{"formula": "Hf3Te2Se4", "sg": "Pm", "xc": "rev-vdW-DF2", "E_form [eV/atom]": -1.16}
{"formula": "Ta2NbMo8", "sg": "C2/m", "xc": "PBEsol", "E_form [eV/atom]": -0.10}
{"formula": "NbCr6Sn5Ge", "sg": "P-6m2", "xc": "SCAN", "remark": "doubtful: it includes the strain energy of another functional's geometry", "E_form [eV/atom]": 0.18}
{"formula": "Pt2AgTe3", "sg": "P-3m1", "xc": "OFR2", "remark": "doubtful: it includes the strain energy of another functional's geometry", "E_form [eV/atom]": -0.29}
{"formula": "Ca2WO5", "sg": "C2", "xc": "LAK", "remark": "doubtful: it includes the strain energy of another functional's geometry", "E_form [eV/atom]": -2.98}
{"formula": "TiSnPtS6", "sg": "R3", "case": "nanosheet, 1 layer", "xc": "LDA", "remark": "doubtful: it includes the strain energy of another functional's geometry", "E_form [eV/atom]": -0.71}
{"formula": "Hf2SiAsTe2", "sg": "P-4m2", "case": "nanosheet, 1 layer", "xc": "r²SCAN", "remark": "doubtful: it includes the strain energy of another functional's geometry", "E_form [eV/atom]": -0.82}
{"formula": "In5AlP4Sb2", "sg": "Cm", "xc": "AM05", "remark": "doubtful: it includes the strain energy of another functional's geometry", "E_form [eV/atom]": -0.16}
{"formula": "Pt3S3TeSe2", "sg": "Cm", "xc": "r2SCAN+D3(BJ)", "E_form [eV/atom]": -0.45}
{"formula": "CaPd2Sn", "sg": "P63/mmc", "xc": "SevenNet-0 (machine-learned potential)", "E_form [eV/atom]": -0.77}
{"formula": "PbCdOCl2", "sg": "P21/c", "xc": "BEEF-vdW", "remark": "doubtful: it includes the strain energy of another functional's geometry", "E_form [eV/atom]": -1.27}
{"formula": "TaCo4Ga3", "sg": "I4/mmm", "xc": "PET-OMat-S (machine-learned potential)", "E_form [eV/atom]": -0.31}
{"formula": "VCl3", "sg": "P-31m", "case": "nanosheet, 1 layer", "xc": "SevenNet-l3i5 (machine-learned potential)", "remark": "doubtful: it includes the strain energy of another functional's geometry", "E_form [eV/atom]": -1.28}
{"formula": "Zr5TiNbBi", "sg": "Amm2", "xc": "PET-OMat-S (machine-learned potential)", "remark": "doubtful: it relaxed to a cell whose proportions differ from the given one's by over 8%", "E_form [eV/atom]": -0.04}
{"formula": "LiZrCu4", "sg": "F-43m", "xc": "rSCAN", "remark": "doubtful: it includes the strain energy of another functional's geometry", "E_form [eV/atom]": -0.10}
{"formula": "Cu2In2S3Te", "sg": "C2", "xc": "r²SCAN", "E_form [eV/atom]": -0.56}